- monoclinic HfO2 in P21/c, P on O's site, charge +2, spin 1/2, on the O site with 3 Hf at a mean 2.08 Å, about C1 symmetry: PBEsol on HSE06 geometries (remark: this charge is never the stable one) total spin population on the Hf atoms 0.15 electrons, total spin population on the O atoms 0.34 electrons, total spin population on the P atoms 0.51 electrons